Simulation summary

| crystal | case | method | remark | log10(kf/s⁻¹) at 200 °C | log10(kf/s⁻¹) at 300 °C | log10(kf/s⁻¹) at 400 °C | log10 of the reverse rate constant in s⁻¹ at 300 °C, per site at unit coverages |
|---|---|---|---|---|---|---|---|
| the reaction Ru(tmm)* → Ru(CH2C(CH)CH2)* + H* on Ru(10-15) | tmm: trimethylenemethane | harmonic transition-state theory on r2SCAN+rVV10//rev-vdW-DF2 | the same calculation in rev-vdW-DF2 missed its lab check on barriers | 7.5 | 8.4 | 9.0 | 5.7 |
| the reaction cyclo[C(CC)CHCH(O)CHCHCH]* → cyclo[C(CC)CCH(O)CHCHCH]* + H* on Mo(111) | - | harmonic transition-state theory on RPBE//rev-vdW-DF2 | - | 6.7 | 7.8 | 8.6 | 3.8 |